{"compound": "MoI on the (110) surface of molybdenum precovered with 6.2 oxygen atoms per nm²", "system": "slab area 1.12 × 10⁻¹⁴ cm² per cell", "method": "rev-vdW-DF2", "remark": "this method missed its lab check on clean surfaces; an adsorbed state may be short-lived", "ΔΔE_ads vs. clean surface (positive = weaker binding) [eV]": 1.19}
{"compound": "CH₃CH(CH₃)OH on ethylbenzene-modified Ru(0001) (1.3 ethylbenzene molecules nm⁻²)", "system": "1.59 nm² cell, PhEt: ethylbenzene", "method": "optB88-vdW//rev-vdW-DF2", "remark": "the same calculation in rev-vdW-DF2 missed its lab check on clean surfaces; the clean surface's cell may differ in width", "ΔΔE_ads vs. clean surface (positive = weaker binding) [eV]": 0.08}